bare Pt(111), reaction MoCl5 → MoCl4* + Cl*, 1.07 nm² cell by r2SCAN+rVV10 (remark: not checked against measurements; its electronic state is in doubt) → reaction energy with the products still adsorbed, referenced to the separated reactants -3.42 eV
InGaZnO₄ in the amorphous state, Ga atom (bonded to 4 O; 3.37 Å from the defect) at interstitial H (charge +1; as a hydroxyl; nearest metals Ga at 2.4 Å, Zn at 2.5 Å, In at 2.7 Å, Ga at 2.8 Å and In at 3.1 Å) by LAK on r2SCAN geometries (remark: such values missed their lab check; a learned potential made the glass) → ⁷¹Ga quadrupolar coupling constant C_Q 28.9 MHz
amorphous In-Zn-O with In:Zn = 1:1, O atom (bonded to 1 In and 2 Zn at 1.94 to 2.08 Å), defect-free, melt-quenched sample 2 by HSE06 on r2SCAN geometries (remark: such values missed their lab check; a learned potential made the glass) → NQCC C_Q for ¹⁷O 3.48 MHz
a vacancy of As beside a vacancy of As in free-standing monolayer arsenene (buckled honeycomb) by DFT-HSE06 (remark: the carrier is lower when delocalised; a lower state was found; such values missed their lab check) → donor level (+/0) above Ev -0.39 eV, donor ionization energy (+/0) 2.66 eV, ε(+1/0) − E_vac -6.24 eV
an O vacancy near the interface of amorphous Al2O3 on amorphous InGaZn4O7, 3.0 Å into the amorphous Al2O3 from interface 2, at a site bonded to 3 Al, Fermi level at the VBM of amorphous InGaZn4O7, against O2 molecules by DFT-r2SCAN (remark: one site in one model; not checked against measurements) → defect formation energy in charge state +1 4.95 eV, defect formation energy in charge state 0 6.65 eV
CH₃F* dissociation to CH₃* + F* on the NiSi(111) surface exposing both Ni and Si by optB88-vdW//rev-vdW-DF2 (remark: the same calculation in rev-vdW-DF2 missed its lab check; a structure isn't fully relaxed) → activation energy from the adsorbed reactant 0.39 eV, apparent activation barrier, referenced to the gas-phase reactant 0.10 eV
amorphous MoO3 with 4.1 OH per nm² (a model of molybdenum's native oxide), carrying the product of O-H* + MoO2Cl2 → O-MoO2Cl* + HCl, reaction MoO2Cl* + H2 → (MoO2Cl·H2)* (with its H-H bond parted), 1.46 nm² supercell, gas pressure 10 Pa by transition-state theory on HSE06-D3(BJ)//r2SCAN+rVV10 (remark: not checked against measurements; a structure isn't fully relaxed; one patch of a glass that a learned potential made; the path was followed in a higher electronic state; the precursor's own reaction is doubtful; with estimated vibrations) → lg(k/s⁻¹) for the reaction starting from the adsorbed state, 250 °C -7.1
amorphous 1:3:6 indium-gallium-zinc oxide, Zn atom (neighbours O at 1.88, 1.92 and 2.03 Å; H at 1.72 Å; nearest metal Zn at 2.69 Å; 1.72 Å from the defect) at an O vacancy holding two H (charge +1; as two H on metals; the missing O was bonded to 4 Zn; nearest metals Zn at 1.8 Å, Zn at 2.1 Å, Zn at 2.5 Å, Zn at 2.8 Å and Ga at 3.4 Å) by LAK on r2SCAN geometries (remark: a learned potential made the glass; the structure isn't a minimum in HSE06; this form is never the stable one in HSE06) → Ns↑ − Ns↓ in the atom's PAW sphere -0.005 electrons, atomic p spin population (PAW sphere) 0.004 electrons, d contribution to the atomic spin moment inside the PAW sphere 0.031 electrons